Simulation summary

(101) surface of α-cristobalite SiO2 with a single-silanol density of 4.9 nm⁻², N atom (in C6H18N3Zr; bonded to 2 C and Zr; one of 3 alike) of the adsorbed product of the step O-H* + Zr(NMe2)4 → O-Zr(NMe2)3* + HNMe2, adsorption density 0.61 nm⁻² by PBEsol ΔSCF on r2SCAN+rVV10 geometries (remark: not checked against measurements; the product may have lower forms) -> N 1s CLS (reference: N coordinated to 2 C and 1 Zr in a free Zr(NMe2)4 molecule) 0.29 eV
β-Si3N4(0001) termination carrying 6.0 NH2 + 6.0 NH per nm², N atom (in CH5InN; bonded to 2 H and In; accepting 2 H bonds from N) of the adsorbed product of the step N-InMe2* + NH3 → N-InMe(NH2)* + CH4 (earlier: InMe3 binds at N-H and loses Me as CH4), adsorption density 0.67 nm⁻² by r2SCAN ΔSCF on r2SCAN+rVV10 geometries (remark: not checked against measurements; the product may have lower forms) -> N 1s binding energy shift relative to N bonded to 3 H in gas-phase NH3 -3.89 eV, initial-state term of ΔEB(N 1s) relative to N attached to 3 H in NH3 gas -1.17 eV, screening contribution to the N 1s binding energy shift with respect to N bound to 3 H atoms in gaseous NH3 -2.72 eV